CsAgO₂ [C2/c]
functional: AM05
volume: 24.7 A^3/atom

IrPtCuGa [F-43m]
functional: r2SCAN meta-GGA
volume: 13.6 A^3/atom

HgTl₂SnI₄ [C2/m]
functional: MACE-MPA-0 (machine-learned potential)
volume: 42.8 A^3/atom

MgZnCdHgSe₄ [I-4]
functional: DFT-LDA
volume: 25.8 A^3/atom